## C2 Nb4 Sn1 Zn1 (P-6m2, no. 187), neutral Zn on the Sn site (ZnSn), relative to the pure elements, supercell of 32 atoms
DFT-HSE06 results
remark: doubtful: it includes the strain energy of another functional's geometry
formation energy: -0.41 eV

## cupric oxide (P42/mmc, no. 131)
optB86b-vdW results
density of electronic states g(E) within roughly 0.4 eV on either side of the Fermi level: 0.575 states/eV per atom

## magnesium iodide (R-3m, no. 166), 2D form, layer number N = 1
r2SCAN+D3(BJ) results
directional harmonic mean hole mass ⟨1/m_h*⟩⁻¹: 0.620 m0

## Ca4MgTe4S (Immm)
DFT-r2SCAN results
θ_D from the mean sound velocity: 282.3 K